Computed values

Q: What does r2SCAN give for YP7 [No. 14]?
A: The single-crystal elastic constant C44 is 42.9 GPa, the single-crystal elastic constant C55 is 55.0 GPa, the single-crystal elastic constant C66 is 44.3 GPa, the single-crystal elastic constant C15 is 8.2 GPa, the single-crystal elastic constant C25 is -10.0 GPa and the single-crystal elastic constant C35 is 3.6 GPa.